## O-precovered Ru(0001) (0.25 ML, hcp sites, 2×2), C atom (in C7H9Ru; bonded to 3 H and C) of the adsorbed product of the step Ru(EtCp)2 → Ru(EtCp)* + EtCp*, coverage 0.99 per nm²
RPBE ΔSCF on r²SCAN+rVV10 geometries results
remark: its lab check passed, but had no case like this; the product may have lower forms
C 1s XPS peak position on a Fermi-referenced binding-energy scale calibrated with one measured line: 284.95 eV

## OH-terminated α-cristobalite SiO2(101) bearing 4.9 single Si–OH groups per square nanometer, C atom (in C2H7Si; bonded to 3 H and Si; one of 2 alike) of the adsorbed product of the step O-SiMe2(NMe2)* → O-SiHMe2* + MeN=CH2 (earlier: SiMe2(NMe2)2 binds at O-H and loses NMe2 as HNMe2), coverage 0.61 per nm²
r²SCAN ΔSCF on r²SCAN+rVV10 geometries results
remark: its lab check passed, but had no case like this; the product may have lower forms
C 1s core-level binding energy (CLBE, from the surface's pre-adsorption vacuum level, aligned to one measured peak): 289.88 eV

## uncovered (110) face of tungsten, C atom (in CH3; bonded to 3 H, and to 3 W of the surface; one of 2 alike) of reacted HfCp2Me2 (split into C10H10Hf (on W) and 2 × CH3 (on W)), coverage 0.88 per nm²
PBEsol ΔSCF on r²SCAN+rVV10 geometries results
remark: its lab check passed, but had no case like this; other products may be lower
C 1s XPS peak position on a Fermi-referenced binding-energy scale calibrated with one measured line: 284.46 eV

## clean α-Al2O3(0001), C atom (in C2H5Zn; bonded to 3 H and C) of reacted ZnEt2 (split into C2H5Zn (on O) and C2H5 (on Al)), coverage 0.73 per nm²
HSE06 ΔSCF on r²SCAN+rVV10 geometries results
remark: its lab check passed, but had no case like this; other products may be lower
C 1s core-level binding energy (CLBE, from the surface's pre-adsorption vacuum level, aligned to one measured peak): 290.58 eV

## hydroxylated monoclinic HfO2(-111) surface (2.3 terminal OH/nm², 2.3 bridging OH/nm²), C atom (bonded to O and 2 C, and to O of the surface) of intact adsorbed acetylacetone (enol), coverage 0.76 per nm²
HSE06 ΔSCF on r²SCAN+rVV10 geometries results
remark: its lab check passed, but had no case like this; at best metastable, as a reacted form is lower; a bond of the surface opens
C 1s core-level binding energy (CLBE, from the surface's pre-adsorption vacuum level, aligned to one measured peak): 292.96 eV

## Mo(110) surface with a 1/2 ML (2×1) oxygen overlayer in threefold sites, C atom (bonded to 3 H and C) of intact adsorbed EtSH, coverage 0.89 per nm²
PBEsol ΔSCF on r²SCAN+rVV10 geometries results
remark: its lab check passed, but had no case like this; at best metastable, as a reacted form is lower; the hole is probably overscreened in this small cell
C 1s XPS peak position on a Fermi-referenced binding-energy scale calibrated with one measured line: 285.34 eV

## a-InGaZnO4 (6.9 OH/nm²), C atom (bonded to 2 H, C and In; one of 3 alike) of intact adsorbed InEt3, coverage 0.86 per nm²
r²SCAN ΔSCF on r²SCAN+rVV10 geometries results
remark: its lab check passed, but had no case like this; one small patch, and a learned potential made the glass; the surface is metastable, as it has a lower form
C 1s core-level binding energy (CLBE, from the surface's pre-adsorption vacuum level, aligned to one measured peak): 288.11 eV

## bare TiN(100), C atom (in C5H5Ru; bonded to H, 2 C and Ru; one of 5 alike) of the adsorbed product of the step RuCp2 → Ru(C5H5)* + C5H5*, coverage 0.86 per nm²
PBEsol ΔSCF on r²SCAN+rVV10 geometries results
remark: its lab check passed, but had no case like this; the product may have lower forms
C 1s XPS peak position on a Fermi-referenced binding-energy scale calibrated with one measured line: 284.82 eV

## Si(100)-(2×1), with one H on each dimer atom, C atom (in C6H15O3Si; bonded to 3 H and C; one of 3 alike) of the adsorbed product of the step Si-H* + Si(OEt)4 → Si-Si(OEt)3* + EtOH, coverage 0.85 per nm²
r²SCAN ΔSCF on r²SCAN+rVV10 geometries results
remark: its lab check passed, but had no case like this; the product may have lower forms
C 1s core-level binding energy (CLBE, from the surface's pre-adsorption vacuum level, aligned to one measured peak): 289.81 eV

## RuAl(110) (clean surface), C atom (bonded to 3 H and C; one of 2 alike) of intact adsorbed ZnEt2, coverage 1.00 per nm²
PBEsol ΔSCF on r²SCAN+rVV10 geometries results
remark: its lab check passed, but had no case like this; at best metastable, as a reacted form is lower
C 1s XPS peak position on a Fermi-referenced binding-energy scale calibrated with one measured line: 284.37 eV

## uncovered (111) face of iridium, C atom (bonded to 3 C, and to Ir of the surface) of intact adsorbed (1,3-cyclohexadiene)(methylcyclopentadienyl)iridium, coverage 0.98 per nm²
r²SCAN ΔSCF on r²SCAN+rVV10 geometries results
remark: its lab check passed, but had no case like this; partly dissociated, with a bond stretched by over 18%
C 1s XPS peak position on a Fermi-referenced binding-energy scale calibrated with one measured line: 284.52 eV

## uncovered (111) face of rhodium, C atom (in CH3; bonded to 3 H, and to 3 Rh of the surface) of reacted AlMe2(OiPr) (split into C4H10AlO (on Rh) and CH3 (on Rh)), coverage 1.01 per nm²
PBEsol ΔSCF on r²SCAN+rVV10 geometries results
remark: its lab check passed, but had no case like this; other products may be lower
C 1s XPS peak position on a Fermi-referenced binding-energy scale calibrated with one measured line: 284.21 eV

## gaseous tris(N,N'-diisopropylformamidinato)yttrium (Y(iPr-fmd)3), C atom (bonded to H, 2 N and Y; one of 3 alike), isolated molecule
PBEsol ΔSCF on r²SCAN+rVV10 geometries results
remark: its lab check passed, but lacked some of these elements
C 1s XPS binding energy on the vacuum scale with single-line experimental calibration: 291.36 eV
ΔBE(C 1s) vs. gas-phase CH4 (reference C bonded to 4 H): 0.52 eV

## gaseous trichloro(propyl)silane (Si(nPr)Cl3), C atom (bonded to 2 H and 2 C), isolated molecule
PBEsol ΔSCF on r²SCAN+rVV10 geometries results
C 1s XPS binding energy on the vacuum scale with single-line experimental calibration: 291.06 eV
ΔBE(C 1s) vs. gas-phase CH4 (reference C bonded to 4 H): 0.22 eV

## uncovered (0001) face of cobalt, C atom (bonded to 3 H and C) of intact adsorbed EtSH, coverage 1.19 per nm²
r²SCAN ΔSCF on r²SCAN+rVV10 geometries results
remark: its lab check passed, but had no case like this; at best metastable, as a reacted form is lower; the hole is probably overscreened in this small cell
C 1s XPS peak position on a Fermi-referenced binding-energy scale calibrated with one measured line: 285.37 eV